Y₅PTe₅ in C2/m, (001) surface plane, top layer half a plane of Te, then Te and Y by r2SCAN+rVV10 → tensile surface stress averaged over directions 0.6 N/m